First-principles data

At the a calculation of effective masses (r²SCAN on HSE06's structure, without spin-orbit coupling) level, Zn3Se2Cl2 in P-4m2, tetragonal (remark: or more) shows a highest hole effective mass in any crystal direction of 50 mₑ.